Calculated properties

At the r²SCAN+rVV10 level, Sr/Zr co-substituted AlN in the layered hexagonal phase, kept flat, with cation-site fractions of 8.33% and 8.33%, respectively (stress-free, Al40Sr4Zr4N48 SQS supercell, one configuration) shows an effective coordination number of N of 4.0 and a mean bond length of N of 1.969 Å. According to ωB97X-D3(BJ), the TS of the silylation MoBr4(g) + Si2Cl6(g) → Mo(SiCl3)Br3(g) + SiBrCl3(g) (S = 1 pathway) has a net spin population on the first reactant's atoms of 1.82. According to HSE06+D3(BJ), an O vacancy near the interface of amorphous HfO2 on monolayer WSe2 (2.5 Å into the amorphous HfO2 from interface 1, at a site bonded to 3 Hf) (remark: one site in one model; a metastable level; this method missed its lab check) has a transition level above valence band of monolayer WSe2 (+1/0) of 1.55 eV, a transition level below conduction band of monolayer WSe2 (+1/0) of 0.20 eV, a transition level above valence band of amorphous HfO2 (+1/0) of 3.90 eV and a transition level below conduction band of amorphous HfO2 (+1/0) of 1.65 eV. At the LAK on r²SCAN geometries level, an O atom (neighbours Ga at 1.88 Å (which has 3 O), In at 2.07 Å (5 O), In at 2.10 Å (6 O); 2.94 Å from the defect) at an O vacancy (charge 0; the missing O was bonded to 2 In, 1 Ga and 1 Zn; nearest metals Ga at 1.4 Å, In at 2.0 Å, In at 2.2 Å, Zn at 2.6 Å and Ga at 3.2 Å) in amorphous multicomponent oxide with In, Ga and Zn cations in a mole ratio of 3:1:1 (remark: such values missed their lab check; a learned potential made the glass; it may ionize in a larger cell) shows a quadrupole coupling C_Q of ¹⁷O of 4.52 MHz and a field-gradient asymmetry η of 0.18. According to r²SCAN, AlP (F-43m) with Te on 3.12% of the P sites (7.6×10²⁰ cm⁻³) (periodic array of neutral dopants, at the undoped r2SCAN lattice, site symmetry -43m) (remark: not checked against measurements) has a mean nearest-neighbor distance of Te of 2.653 Å, a displacement of Te from the lattice site of 0.00 Å and a mean nearest-neighbor distance of the replaced atom in the undoped host of 2.372 Å. At the PBEsol on HSE06 geometries level, an O vacancy with 2 N in place of 2 O beside it (charge 0; 1.0 Å into the amorphous InGaZnO4 from the interface; nearest its centre are In at 2.1 Å, In at 2.5 Å and N at 2.5 Å) in a stack of non-crystalline SiO2 layer over a non-crystalline InGaZnO4 underlayer (remark: atoms' shifts narrowly missed their lab check; one small model of the interface; includes a wider rearrangement of the stack) shows an initial-state Si 2p binding-energy shift caused by the defect (one atom 3.9 Å from the defect's centre) of 0.04 eV, an initial-state O 1s binding-energy shift caused by the defect (one atom 4.0 Å from the defect's centre) of 0.02 eV, an initial-state O 1s binding-energy shift caused by the defect (one atom 4.2 Å from the defect's centre) of -0.25 eV, an initial-state In 3d binding-energy shift caused by the defect (one atom 4.3 Å from the defect's centre) of -0.25 eV, an initial-state O 1s binding-energy shift caused by the defect (one atom 4.6 Å from the defect's centre) of -0.22 eV and an initial-state O 1s binding-energy shift caused by the defect (one atom 4.8 Å from the defect's centre) of -0.18 eV. At the RPBE ΔSCF on r²SCAN+rVV10 geometries level, a surface Ni atom (bonded to 4 Si, and to C and Al of the adsorbate; 0.3 Å above the adsorbate-free surface's top heavy atom) beside intact adsorbed AlMe2(OiPr) on bare NiSi(010), in the setting Pnma, whose b is the shortest axis (coverage 0.44 per nm²) (remark: its lab check passed, but had no case like this; the thin slab distorts; the surface is metastable, as it has a lower form; its calibration, in a metal, may not carry over; at best metastable, as a reacted form is lower) shows a core-level Ni 2p3/2 binding energy (from the Fermi level, calibrated to one measured line) of 852.87 eV. At the RPBE level, cluster of 4 Fe atoms on Cu(100) (no chemical reaction with the support) (remark: the same calculation in r2SCAN+rVV10 missed its lab check) shows an energy of the heaped or upright form less the flat-lying form of 0.71 eV. At the DD-r²SCAN level, Cl on C's site next to vanadium (V, which isn't a vacancy) on Si's site in 4H-SiC (space group P63mc) (in its lowest form at each charge) (remark: the spin is unsure; not checked against measurements) shows a lowest principal value of the elastic dipole (positive if it expands the crystal) (charge +1, Fermi level at the valence band top) of 10.1 eV, a middle principal value of the elastic dipole (positive if it expands the crystal) (charge +1, Fermi level at the valence band top) of 27.5 eV and a highest principal value of the elastic dipole (positive if it expands the crystal) (charge +1, Fermi level at the valence band top) of 29.2 eV. At the r²SCAN-D4//ωB97X-D3(BJ) (ωB97X-V for some structures) level, the gas-phase oxygen transfer MoCp(CO)(NO) + N2O → MoOCp(CO)(NO) + N2 (remark: the same calculation in ωB97M-V missed its lab check on transition metals' reaction enthalpies) shows a reaction enthalpy at 298 K of -267.9 kJ/mol. According to harmonic transition-state theory on r²SCAN+rVV10//rev-vdW-DF2, the reaction Ti(N(CH3)2)3(Cp)* → Ti(CH3NCH2)(N(CH3)2)2(Cp)* + H* on Si-terminated C54-TiSi2(111) precovered with 8.8 Si per nm² (slab cell with a surface area of 1.82 nm²) (remark: the same calculation in rev-vdW-DF2 missed its lab check on clean surfaces' barriers; the barrier may be too high, as the path starts above the reactants' lowest state; the search may have missed a lower arrangement of the layer; may be too fast, as any rise to the separated fragments isn't counted) has a log10 of the forward rate constant in s⁻¹ (200 °C) of 3.4, a log10 of the forward rate constant in s⁻¹ (300 °C) of 5.3, a log10 of the forward rate constant in s⁻¹ (400 °C) of 6.6 and a log10 of the reaction probability per collision from the gas (300 °C) of -1.9. According to RPBE//r²SCAN+rVV10, the reaction La(NMe2)* + 2 Cl* → La vacancy + LaCl2(NMe2)(g) at a top La atom (originally bonded to 8 Cl) on LaCl3 (10-10) (1.96 nm² slab cell) (remark: not checked against measurements) has a desorption energy of the etch product of 1.69 eV.